DFT results

Zr6TiGeO16 in C2, -3.6% biaxial strain in the (001) plane, other dimensions held by DFT-PBE → calculated Eg (direct) 3.683 eV
LaYV2O6 in P-3m1, #164, no spin by DFT-r2SCAN → density of states within about 0.2 eV of the Fermi energy 1.198 states/eV per atom
thorutite (ThTi2O6), +1% uniaxial strain along [001] by DFT-r2SCAN → mh* (harmonic average over directions) 1.334 m₀, strain energy Es 0.933 meV per atom, applied uniaxial stress (σ > 0 for tension) 2.295 GPa
CdHg3S3Te in P3m1, #156 by DFT-r2SCAN → volume per atom 28 Å^3/atom
ScGeSbTe4 in I-4m2, #119, +0.75% biaxial strain in the (001) plane by DFT-PBE → calculated Eg 0.0 eV
BiCuSeO in P4/nmm, #129, at 10 GPa by DFT-PBEsol → calculated Eg (direct) 0.777 eV
Zr3Si3N8 in R3, #146, -0.5% uniaxial strain along [0001] by DFT-PBE → mh* (harmonic average over directions) 1.926 m₀, strain energy Es 0.294 meV per atom, applied uniaxial stress (σ > 0 for tension) -1.514 GPa
Sn2CSi5 in Cmm2, #35 by PET-OMAD-S (machine-learned potential) → softest optical mode frequency at q = 0 (negative if unstable) 72.92 cm-1
In6Ga2Se5S3 in Pm, #6 by PBE+D3(BJ) → calculated Eg (direct) 0.561 eV
ThRh2Si2 in I4/mmm, #139, +1.2% biaxial strain in the (100) plane by PET-OMat-S (machine-learned potential) → softest optical mode frequency at q = 0 (negative if unstable) 104.6 cm-1
In3AlGa2N6 in P31m, #157 by PBE+D4 → formation energy from the elements -0.4 eV/atom
Hf2Zr2NbN5 in I4/mmm, #139, +2% biaxial strain in the (110) plane, other dimensions held by PET-OMat-S (machine-learned potential) → strain energy Es 17.54 meV per atom, average in-plane stress (σxx + σyy)/2 (tensile > 0) 11.20 GPa